Computed values

B2 CuTi was studied in DFT (PBEsol), where its ρ equals 6.577 g/cm³, its mean nearest-neighbor separation equals 2.634 angstrom, its lattice parameter a equals 3.041 angstrom and its average Ti-site bond length (8 nearest neighbors) equals 2.634 angstrom. Measurements on CuTi (amorphous) find a density of 6.25 g/cm³.